Calculated properties

Calculations on gaseous PbO2 (name: lead dioxide) with binary-encounter-Bethe (BEB) theory on G0W0 levels//ωB97X-D3(BJ) (remark: not checked against measurements; too low, as an outer core shell is left out) yield a total electron-impact ionization cross section at 100 eV of 7.17 Å², a total electron-impact ionization cross section at 200 eV of 5.85 Å², a total electron-impact ionization cross section at 500 eV of 3.52 Å² and a total electron-impact ionization cross section at 1000 eV of 2.15 Å². Calculations on gaseous SO (name: sulfur monoxide) with binary-encounter-Bethe (BEB) theory on G0W0 levels//ωB97X-D3(BJ) (remark: not checked against measurements) yield a total electron-impact ionization cross section at 100 eV of 4.61 Å², a total electron-impact ionization cross section at 200 eV of 3.77 Å², a total electron-impact ionization cross section at 500 eV of 2.26 Å² and a total electron-impact ionization cross section at 1000 eV of 1.38 Å². With binary-encounter-Bethe (BEB) theory on G0W0 levels//ωB97X-D3(BJ), we obtain for gaseous ZnEt(OSiH3) (name: ethyl(siloxo)zinc) (remark: not checked against measurements) a total electron-impact ionization cross section at 100 eV of 14.2 Å², a total electron-impact ionization cross section at 200 eV of 11.8 Å², a total electron-impact ionization cross section at 500 eV of 7.38 Å² and a total electron-impact ionization cross section at 1000 eV of 4.63 Å². Calculations on gaseous HfCl4(SMe2) (name: tetrachloro(dimethyl sulfide)hafnium) with binary-encounter-Bethe (BEB) theory on G0W0 levels//ωB97X-D3(BJ) (remark: not checked against measurements) yield a total electron-impact ionization cross section at 100 eV of 26.5 Å², a total electron-impact ionization cross section at 200 eV of 20.4 Å², a total electron-impact ionization cross section at 500 eV of 11.7 Å² and a total electron-impact ionization cross section at 1000 eV of 7.00 Å². Calculations on gaseous RhFCl2 (name: dichlorofluororhodium) with binary-encounter-Bethe (BEB) theory on G0W0 levels//ωB97X-D3(BJ) (remark: not checked against measurements) yield a total electron-impact ionization cross section at 100 eV of 12.7 Å², a total electron-impact ionization cross section at 200 eV of 10.5 Å², a total electron-impact ionization cross section at 500 eV of 6.39 Å² and a total electron-impact ionization cross section at 1000 eV of 3.92 Å². With binary-encounter-Bethe (BEB) theory on G0W0 levels//ωB97X-D3(BJ), we obtain for gaseous ZnEt(OH) (name: ethyl(hydroxo)zinc) (remark: not checked against measurements) a total electron-impact ionization cross section at 100 eV of 10.9 Å², a total electron-impact ionization cross section at 200 eV of 9.32 Å², a total electron-impact ionization cross section at 500 eV of 5.97 Å² and a total electron-impact ionization cross section at 1000 eV of 3.79 Å². With binary-encounter-Bethe (BEB) theory on G0W0 levels//ωB97X-D3(BJ), we obtain for gaseous CS (name: carbon monosulfide) (remark: not checked against measurements) a total electron-impact ionization cross section at 100 eV of 4.84 Å², a total electron-impact ionization cross section at 200 eV of 3.73 Å², a total electron-impact ionization cross section at 500 eV of 2.14 Å² and a total electron-impact ionization cross section at 1000 eV of 1.28 Å². With binary-encounter-Bethe (BEB) theory on G0W0 levels//ωB97X-D3(BJ), we obtain for gaseous ZrCl4(SMe2) (name: tetrachloro(dimethyl sulfide)zirconium) (remark: not checked against measurements) a total electron-impact ionization cross section at 100 eV of 26.8 Å², a total electron-impact ionization cross section at 200 eV of 20.6 Å², a total electron-impact ionization cross section at 500 eV of 11.8 Å² and a total electron-impact ionization cross section at 1000 eV of 7.08 Å². Calculations on gaseous SeO2Br (name: bromodioxoselenium) with binary-encounter-Bethe (BEB) theory on G0W0 levels//ωB97X-D3(BJ) (remark: not checked against measurements) yield a total electron-impact ionization cross section at 100 eV of 10.1 Å², a total electron-impact ionization cross section at 200 eV of 8.17 Å², a total electron-impact ionization cross section at 500 eV of 4.86 Å² and a total electron-impact ionization cross section at 1000 eV of 2.96 Å². Calculations on gaseous AsH2(OEt) (name: ethoxyarsine) with binary-encounter-Bethe (BEB) theory on G0W0 levels//ωB97X-D3(BJ) (remark: not checked against measurements) yield a total electron-impact ionization cross section at 100 eV of 11.9 Å², a total electron-impact ionization cross section at 200 eV of 9.32 Å², a total electron-impact ionization cross section at 500 eV of 5.43 Å² and a total electron-impact ionization cross section at 1000 eV of 3.28 Å². Calculations on gaseous TaCl5(C2H4) (name: pentachloro(ethylene)tantalum) with binary-encounter-Bethe (BEB) theory on G0W0 levels//ωB97X-D3(BJ) (remark: not checked against measurements) yield a total electron-impact ionization cross section at 100 eV of 25.9 Å², a total electron-impact ionization cross section at 200 eV of 20.1 Å², a total electron-impact ionization cross section at 500 eV of 11.5 Å² and a total electron-impact ionization cross section at 1000 eV of 6.92 Å². With binary-encounter-Bethe (BEB) theory on G0W0 levels//ωB97X-D3(BJ), we obtain for gaseous OsO3 (name: osmium trioxide) (remark: not checked against measurements) a total electron-impact ionization cross section at 100 eV of 8.84 Å², a total electron-impact ionization cross section at 200 eV of 7.65 Å², a total electron-impact ionization cross section at 500 eV of 4.83 Å² and a total electron-impact ionization cross section at 1000 eV of 3.01 Å². Calculations on gaseous BFBr2 (name: dibromofluoroborane) with binary-encounter-Bethe (BEB) theory on G0W0 levels//ωB97X-D3(BJ) (remark: not checked against measurements) yield a total electron-impact ionization cross section at 100 eV of 10.1 Å², a total electron-impact ionization cross section at 200 eV of 7.95 Å², a total electron-impact ionization cross section at 500 eV of 4.64 Å² and a total electron-impact ionization cross section at 1000 eV of 2.81 Å². Calculations on gaseous SiOF (name: fluorooxosilicon) with binary-encounter-Bethe (BEB) theory on G0W0 levels//ωB97X-D3(BJ) (remark: not checked against measurements) yield a total electron-impact ionization cross section at 100 eV of 5.51 Å², a total electron-impact ionization cross section at 200 eV of 4.69 Å², a total electron-impact ionization cross section at 500 eV of 2.92 Å² and a total electron-impact ionization cross section at 1000 eV of 1.81 Å². With binary-encounter-Bethe (BEB) theory on G0W0 levels//ωB97X-D3(BJ), we obtain for gaseous GeF2 (name: difluorogermylene) (remark: not checked against measurements) a total electron-impact ionization cross section at 100 eV of 5.33 Å², a total electron-impact ionization cross section at 200 eV of 4.65 Å², a total electron-impact ionization cross section at 500 eV of 2.96 Å² and a total electron-impact ionization cross section at 1000 eV of 1.85 Å². With binary-encounter-Bethe (BEB) theory on G0W0 levels//ωB97X-D3(BJ), we obtain for gaseous Nb(NtBu)F3 (name: (tert-butylimido)trifluoroniobium) (remark: not checked against measurements) a total electron-impact ionization cross section at 100 eV of 20.5 Å², a total electron-impact ionization cross section at 200 eV of 17.2 Å², a total electron-impact ionization cross section at 500 eV of 10.6 Å² and a total electron-impact ionization cross section at 1000 eV of 6.55 Å². With binary-encounter-Bethe (BEB) theory on G0W0 levels//ωB97X-D3(BJ), we obtain for gaseous NHSiMe3 (name: trimethylsilylaminyl radical) (remark: not checked against measurements) a total electron-impact ionization cross section at 100 eV of 14.7 Å², a total electron-impact ionization cross section at 200 eV of 11.4 Å², a total electron-impact ionization cross section at 500 eV of 6.61 Å² and a total electron-impact ionization cross section at 1000 eV of 3.98 Å². Calculations on gaseous VOCl3 (name: trichlorooxovanadium) with binary-encounter-Bethe (BEB) theory on G0W0 levels//ωB97X-D3(BJ) (remark: not checked against measurements) yield a total electron-impact ionization cross section at 100 eV of 14.0 Å², a total electron-impact ionization cross section at 200 eV of 11.3 Å², a total electron-impact ionization cross section at 500 eV of 6.72 Å² and a total electron-impact ionization cross section at 1000 eV of 4.09 Å². With binary-encounter-Bethe (BEB) theory on Hartree-Fock orbitals with an ωB97M-V threshold, we obtain for gaseous SbCl2(OSiMe3) (name: dichloro(trimethylsiloxo)antimony) (remark: not checked against measurements) a total electron-impact ionization cross section at 100 eV of 22.2 Å², a total electron-impact ionization cross section at 200 eV of 17.3 Å², a total electron-impact ionization cross section at 500 eV of 9.99 Å² and a total electron-impact ionization cross section at 1000 eV of 6.01 Å². Calculations on gaseous ZrCl4(NCMe) (name: (acetonitrile)tetrachlorozirconium) with binary-encounter-Bethe (BEB) theory on G0W0 levels//ωB97X-D3(BJ) (remark: not checked against measurements) yield a total electron-impact ionization cross section at 100 eV of 23.8 Å², a total electron-impact ionization cross section at 200 eV of 18.5 Å², a total electron-impact ionization cross section at 500 eV of 10.7 Å² and a total electron-impact ionization cross section at 1000 eV of 6.43 Å². With binary-encounter-Bethe (BEB) theory on G0W0 levels//ωB97X-D3(BJ), we obtain for gaseous CrO2H(OiPr) (name: hydrido(isopropoxo)dioxochromium) (remark: not checked against measurements) a total electron-impact ionization cross section at 100 eV of 16.4 Å², a total electron-impact ionization cross section at 200 eV of 13.9 Å², a total electron-impact ionization cross section at 500 eV of 8.56 Å² and a total electron-impact ionization cross section at 1000 eV of 5.30 Å². Calculations on gaseous BMe2(hfac) (name: (hexafluoroacetylacetonato)dimethylborane) with binary-encounter-Bethe (BEB) theory on G0W0 levels//ωB97X-D3(BJ) (remark: not checked against measurements) yield a total electron-impact ionization cross section at 100 eV of 25.4 Å², a total electron-impact ionization cross section at 200 eV of 22.1 Å², a total electron-impact ionization cross section at 500 eV of 14.0 Å² and a total electron-impact ionization cross section at 1000 eV of 8.74 Å².